ωB97M-V//r²SCAN+rVV10 run on six-coordinate site of α-AlF3(01-12), reaction Al* + TMEDA(g) → Al(TMEDA)* (TMEDA = tetramethylethylenediamine) at a top Al atom (originally bonded to 6 F), simulation cell with a 1.92 nm² cross-section parallel to the surface (remark: not checked against measurements) finished: reaction energy of the ligand's uptake = -3.02 eV
HSE06 run on α-GaN, F-In pair (F_i–In_Ga), charge 0, spin 1/2, about C1 symmetry, nucleus: In with 4 N at 2.12 to 2.14 Å, part of the defect, 3.44 Å from the atom with the most spin (remark: this charge is never the stable one; the isotropic part lacks core polarization) finished: ¹¹⁵In isotropic hyperfine constant = -1.33 MHz, axial component of the ¹¹⁵In hyperfine tensor, (A∥ − a_iso)/2 = 0.34 MHz
harmonic transition-state theory on optB88-vdW//rev-vdW-DF2 run on the reaction CHNH* → CH* + NH* on Al-terminated Ni2Al3(10-11) (remark: the same calculation in rev-vdW-DF2 missed its lab check on barriers) finished: log10 of the forward rate coefficient in s⁻¹ at 200 °C = 0.3, log10 of the forward rate coefficient in s⁻¹ at 300 °C = 2.7, log10 of the forward rate coefficient in s⁻¹ at 400 °C = 4.4, log10 of the site-normalized backward rate constant in s⁻¹ at unit coverages, 300 °C = -9.8
r²SCAN+rVV10 run on α-cristobalite SiO2(101) surface with 4.9 single silanol groups per nm², band of the O-H stretch of OH bonded to Hf (one mode per cell) at the reacting site after the step Hf-O-H* + AlMe3 → Hf-O-AlMe2* + CH4 (earlier: HfCl4 binds at O-H and loses Cl as HCl, then H2O replaces the grafted group's Cl with OH, releasing HCl (three times)), cell covering 1.6 square nanometres (remark: such values missed their lab check in r2SCAN+rVV10; the product may have lower forms) finished: harmonic vibrational frequency = 3866 1/cm, 0→1 transition wavenumber (Morse oscillator estimate) = 3680 1/cm, harmonic vibrational frequency upon H-to-D isotopic substitution = 2817 1/cm
RPBE//rev-vdW-DF2 run on bond-breaking step that turns adsorbed AlH3Cl into adsorbed AlH2Cl plus hydrogen adatom on Al/Ru-terminated RuAl(110) finished: intrinsic activation energy of the surface step, from the adsorbed reactant = 0.02 eV
HSE06 on r²SCAN+rVV10 geometries run on rock-salt Al0.75Sc0.25N co-doped with 8.33 at.% Zn and 8.33 at.% Zr (cation basis), fully relaxed, single Al28Sc12Zr4Zn4N48 SQS (remark: not checked against measurements) finished: VBM position with the wurtzite VBM as zero, anion-aligned = 0.98 eV, CBM offset from the wurtzite phase with alignment at the anions = -0.53 eV
r2SCAN run on zinc blende SiGe in F-43m, No. 216, O-B pair (O_i–B_Ge), an ordered alloy, charge -1, Cs symmetry, atom: the defect's O, with 1 B and 1 Si as neighbours finished: on-site IFC along the stiffest principal axis (rest of the lattice fixed) = 60.7 eV/Å², self-force constant along the middle principal axis with the rest of the lattice frozen = 1.84 eV/Å², minimum principal value of the onsite force-constant tensor Φii (all other atoms clamped) = 1.29 eV/Å²
ωB97M-V/SMD//B3LYP-D4 run on In(OH)2(H2O)-AsH2 + Cl2 reaction in water (In–As bond oxidation, cluster model of InAs), 3 additional explicit water molecules, 1 M etchant, stepwise oxidation (remark: this method missed its lab check; the change with temperature is unreliable; another path, with a much lower barrier, may be taken instead; rough, as its top isn't a saddle; the metal has fewer neighbors than in many solids, so may react far more easily than its film; the metal may hold too few waters; ωB97M-V's barriers on metals are below measured ones) finished: ΔG‡ at 80 °C (maximum rise in G from the reactants or any prior minimum) = 15.7 kJ/mol, log10 of the pseudo-first-order Eyring rate constant per bond in s⁻¹ at 80 °C and 1 mol/L etchant = 10.5
HSE06 run on monoclinic Ga2O3, Ti-Ge pair (Ti_Ga–Ge_Ga), charge +1, spin 1/2, on the Ga site with 4 O at a mean 1.84 Å and the Ga site with 6 O at a mean 2.00 Å, about C1 symmetry, nucleus: Ga with 4 O at 1.83 to 1.87 Å, 3.43 Å from the atom with the most spin (remark: rough, as it's sensitive to the k-mesh; the isotropic part lacks core polarization) finished: ⁶⁹Ga A-tensor eigenvalue of least magnitude = 11.0 MHz, middle principal value of A(⁶⁹Ga) by magnitude = 11.3 MHz, largest-magnitude principal value of the ⁶⁹Ga hyperfine tensor = 13.1 MHz
HSE06 run on F on O's site in amorphous Ga-Zn oxide (Ga:Zn = 1:2), at an O site originally bonded to Zn at 1.95 Å, Zn at 1.97 Å, Zn at 2.00 Å, Zn at 2.02 Å, Fermi level at the conduction band minimum, against ½F2 and ½O2 (remark: a learned potential made the glass; not checked against measurements; one site in one model; includes a lasting rearrangement of the glass) finished: defect formation energy, q = +1 = -1.23 eV
LAK on r²SCAN geometries run on wurtzite CdS, space group P6₃mc (No. 186), doped with Cl at 2.78% of the S sites (5.5×10^20 cm^-3), periodic impurity array (q = 0), undoped r2SCAN+rVV10 latt. params., w/o SOC (remark: the same calculation in HSE06 missed its lab check) finished: m*_opt ∥ c (undoped host, rigid bands, same n) = 0.364 m0, m_opt,⊥c (undoped host, RBA, matched electron concentration) = 0.393 m0
r²SCAN+rVV10 run on rock salt Al0.67Sc0.33N with Zn on 8.33% of the cation sites and Si on 8.33% of the cation sites, stress-free, one quasi-random Al24Sc16Si4Zn4N48 cell (remark: this method missed its lab check) finished: ΔE relative to wurtzite = 182.3 meV per formula unit
HSE06 on r²SCAN geometries run on amorphous In-Ga-Zn oxide (In:Ga:Zn = 4:1:1), O atom (bonded to 3 In and 1 Ga; 3.22 Å from the defect) at an O vacancy (charge +2; the missing O was bonded to 4 In; nearest metals In at 2.2 Å, In at 2.5 Å, In at 2.5 Å, In at 2.6 Å and In at 3.1 Å) (remark: such values missed their lab check; a learned potential made the glass) finished: NQCC C_Q for ¹⁷O = -3.13 MHz
LAK with a full core hole on r²SCAN geometries run on amorphous In-Ga-Zn oxide (In:Ga:Zn = 2:1:1), O atom (neighbours Ga at 1.85 Å (which has 5 O), Zn at 1.90 Å (4 O), In at 2.21 Å (6 O)), defect-free, quenched sample 8, 1 eV broadening, energy scale calibrated to ZnO's measured peak (remark: such values missed their lab check; a learned potential made the glass) finished: O K-edge onset energy (σ = 0.25 Mb) = 531.93 eV, normalized first moment of the O K-edge XAS spectrum over 528–548 eV = 538.44 eV, O K-edge NEXAFS peak position (1st of 3) = 535.5 eV, E_peak (O K-edge XAS, 2nd of 3 peaks) = 538.8 eV, O K-edge photoabsorption peak location (no. 3 of 3) = 544.5 eV
harmonic transition-state theory on rev-vdW-DF2 run on *AlHF2 → *AlHF + *F on NiAl(100) (Al-terminated) (remark: this method missed its lab check on barriers) finished: log10 of the forward rate coefficient in s⁻¹ at 200 °C = 8.2, log10 of the forward rate coefficient in s⁻¹ at 300 °C = 9.1, log10 of the forward rate coefficient in s⁻¹ at 400 °C = 9.7, log10 of the site-normalized backward rate constant in s⁻¹ at unit coverages, 300 °C = 7.5, log10 of the reaction probability per incident gas molecule at 300 °C = 0.0
HSE06 run on 2H-WSe2, vacancy-O pair (V_Se–O_Se), 2H, lattice at experimental values, defect charge -1, symmetry Cs, approximately C3v finished: interatomic distance d_O–W from the defect O, averaged over 3 adjacent W atoms = 2.041 Å
LAK on r²SCAN geometries run on a-GaZnO (Ga:Zn = 5:1), O atom (bonded to 2 Ga and 1 Zn; 2.32 Å from the defect) at an O vacancy with two H 2.7 and 4.2 Å away (charge +2; as one H on metal and a hydroxyl; the missing O was bonded to 3 Ga; the metals nearest to the vacant site are Ga at 2.0 Å, Ga at 2.1 Å, Ga at 2.4 Å, Ga at 2.8 Å and Ga at 3.4 Å) (remark: such values missed their lab check; a learned potential made the glass) finished: NQCC C_Q for ¹⁷O = 5.98 MHz
r²SCAN on r²SCAN+rVV10 geometries run on a free-standing (001) film of 6 cation layers cut from antipolar orthorhombic (Pbca) Hf0.5Zr0.5O2, indexed on a 10.0 × 5.2 × 5.1 Å cell, Hf and Zr in alternate planes, bare, doped with 2 Gd for Hf and 1 O vacancy per 53 Å² cell, dopants in the outermost cation layer (remark: the same calculation in r2SCAN+rVV10 missed its lab check; includes a lasting rearrangement of the host; the doped film is only metastable with the dopants in the middle; includes a rearrangement of a face with the dopants in the middle) finished: energy change on dopant segregation from the film center (negative if energetically preferred) = -0.680 eV per Gd
PBE0-D3(BJ)//ωB97X-D3(BJ) run on pre-reactive complex for gas-phase ligand exchange between TaH2Br3 and BH3 to form TaH3Br2 and BH2Br, spin singlet (remark: not checked against measurements) finished: enthalpy at 298 K with respect to the infinitely separated reactants = -178.6 kJ/mol
HSE06 run on HfZrO4 in Pc, No. 7, Sr-F pair (Sr_Hf–F_O), polar orthorhombic phase, Hf and Zr in alternate (001) planes, charge 0, spin 1/2, on the O site with 2 Hf and 1 Zr at a mean 2.11 Å, about C1 symmetry, nucleus: O with 2 Hf at 2.05 to 2.13 Å and 1 Zr at 2.17 Å, 2.71 Å from the atom with the most spin (remark: this charge is never the stable one; the defect's images may have set the spin's place) finished: site-projected net spin of p character (PAW sphere) = 0.026 electrons
RPBE//rev-vdW-DF2 run on reaction Hf(CH3O)(MeCp)2(CH3)* → Hf(CH3O)(MeCp)2* + CH3* on Hf/N-terminated HfN(100) (remark: DFT didn't follow the whole path; the reactant is unbound in this method, so this means little) finished: intrinsic activation energy of the surface step, from the adsorbed reactant = 0.96 eV
r²SCAN + harmonic transition-state theory run on TaSi2 in P6_222, No. 180, migration of the C interstitial, fastest direction: [001] (remark: not checked against measurements; most of the impurity would be trapped at vacancies, so a measured diffusivity would be lower) finished: base-10 logarithm of the diffusivity D (m²/s) at 100 °C = -16.7, base-10 logarithm of the diffusivity D (m²/s) at 400 °C = -11.9, base-10 logarithm of the diffusivity D (m²/s) at 800 °C = -9.6, diffusion Ea (local Arrhenius slope, 400 °C) = 0.80 eV, base-10 logarithm of the Arrhenius prefactor for diffusion in m²/s at 400 °C = -5.8
optB88-vdW on rev-vdW-DF2 geometries run on bare (001)-oriented monoclinic ZrO2 surface, ordered monolayer of the alcohol C10H5F17O (R-OH → RO* + H*, R = 1H,1H,2H,2H-perfluorodecyl, H* on a surface anion), 2.48 × 10¹⁴ molecules/cm², 2 per cell (remark: this kind of calculation missed its lab check; such changes were mostly too negative; the surface may rebuild to a lower form) finished: WF shift vs. uncoated substrate (flat-band vacuum-level step) = -0.47 eV
r2SCAN run on bismuth at the sigma-3 (110) CSL twist boundary of body-centred cubic Mo, one solute per 0.84 nm² of boundary area (remark: not checked against measurements) finished: surface segregation energy from a substitutional site in bulk Mo, solute left at its as-cleaved site (negative if bound) = -3.92 eV